{"compound": "rhombohedral LaScS2", "space_group": "R-3m", "method": "SevenNet-l3i5 (machine-learned potential)", "volume [A^3/atom]": 21.2}
{"compound": "PbBrI", "space_group": "R-3m", "system": "-2% biaxial strain in the (0001) plane", "method": "PET-OMAD-S+D3(BJ) (machine-learned potential)", "E_strain [meV/atom]": 1.900, "average of the two in-plane principal stresses (tension taken as positive) [GPa]": -0.460}
{"compound": "hexagonal IrCu2", "space_group": "P-62m", "method": "MACE-MPA-0 (machine-learned potential)", "formation energy from the elements [eV per atom]": 0.24}
{"compound": "orthorhombic WRuAl2", "space_group": "Ama2", "method": "mTASK", "remark": "doubtful", "density of states within about 0.2 eV of the Fermi energy [states/eV per atom]": 0.456}
{"compound": "tetragonal ordered Mg0.5Zn0.5S0.5Se0.5", "space_group": "P4/mmm", "method": "r2SCAN", "lowest ω_opt(Γ) (< 0 if imaginary) [cm⁻¹]": -100.6}
{"compound": "rhombohedral ZnAl4As4S", "space_group": "R3m", "system": "lattice parameters set to ZnGa4As4S values", "method": "Hartree-Fock", "calculated Eg^dir [eV]": 8.343}
{"compound": "rhombohedral BaMg2As2O8", "space_group": "R-3", "method": "r2SCAN+D4", "static εr": 9.6}
{"compound": "orthorhombic Ca2PdPtGa4Sn2", "space_group": "Amm2", "method": "HSE06", "formation energy from the elements [eV per atom]": -0.66}
{"compound": "gamma-indium monoselenide", "space_group": "R3m", "system": "-2% [1-100] uniaxial strain", "method": "rVV10", "lowest ω_opt(Γ) (< 0 if imaginary) [cm⁻¹]": 37.07}
{"compound": "rhombohedral ordered Sc0.4In0.2Al0.4N", "space_group": "R-3m", "system": "P = 4 GPa", "method": "mBJ", "calculated bandgap [eV]": 1.80}
{"compound": "trigonal ordered Cs0.5Rb1.5KAs", "space_group": "P3m1", "system": "+2% [0001] uniaxial strain, lateral dimensions fixed", "method": "PBEsol", "lowest ω_opt(Γ) (< 0 if imaginary) [cm⁻¹]": 37.69}
{"compound": "CsMgCuSe2", "space_group": "Cmme", "method": "rev-vdW-DF2", "remark": "doubtful", "directionally averaged hole effective mass (harmonic mean) [m_e]": 1.061}
{"compound": "cubic Nb2MnRu", "space_group": "Fm-3m", "method": "LDA", "remark": "doubtful", "density of states within about 0.2 eV of the Fermi energy [states/eV per atom]": 0.982}
{"compound": "orthorhombic Hf2NiSi2", "space_group": "Immm", "method": "SevenNet-0 (machine-learned potential)", "remark": "without LO-TO splitting", "top zone-centre optical mode [cm⁻¹]": 404}
{"compound": "MgLa2TiO6", "space_group": "C2/m", "method": "PBEsol", "lowest ω_opt(Γ) (< 0 if imaginary) [cm⁻¹]": 81.36}
{"compound": "tetragonal ordered AgBa0.5Sr0.5Sb", "space_group": "P-4m2", "method": "PBEsol", "remark": "doubtful", "directionally averaged hole effective mass (harmonic mean) [m_e]": 0.218}
{"compound": "monoclinic KAgO2", "space_group": "C2/c", "system": "(001) in-plane biaxial strain of +0.5%", "method": "r2SCAN", "largest K–ligand distance in the first coordination shell [angstrom]": 2.948, "(001) out-of-plane strain [%]": -0.154}
{"compound": "zinc-blende gallium nitride", "system": "(110) in-plane biaxial strain of -1%", "method": "Stillinger-Weber (force field)", "E_strain [meV/atom]": 2.825, "average of the two in-plane principal stresses (tension taken as positive) [GPa]": -3.982}
{"compound": "trigonal MgCd3Hg2Te6", "space_group": "P3m1", "method": "mTASK", "directionally averaged hole effective mass (harmonic mean) [m_e]": 0.213}
{"compound": "rhombohedral HfZrCN", "space_group": "R3m", "method": "PBEsol", "phonon-limited basal-plane resistivity at 300 K [μΩ cm]": 10.92, "phonon contribution to the c-axis resistivity at 300 K [μΩ cm]": 11.08, "λep": 0.439, "electronic MFP λe (T = 300 K) [nm]": 9.802}
{"compound": "orthorhombic Mo4Pd", "space_group": "Fmmm", "method": "PBEsol", "volume [A^3/atom]": 15.1}
{"compound": "rhombohedral CsCu2BiCl6", "space_group": "R-3", "system": "P = 1.5 GPa", "method": "r2SCAN", "remark": "without LO-TO splitting", "top zone-centre optical mode [cm⁻¹]": 282}
{"compound": "rhombohedral ordered Hf0.5Zr0.5RhAs", "space_group": "R3m", "system": "lattice parameters set to HfZrRh2Sb2 values", "method": "HSE06", "calculated Eg^dir [eV]": 0.671}
{"compound": "trigonal CaScAu2Ga2", "space_group": "P-3m1", "system": "P = 2 GPa", "method": "PET-OMAD-S (machine-learned potential)", "lowest ω_opt(Γ) (< 0 if imaginary) [cm⁻¹]": 66.75}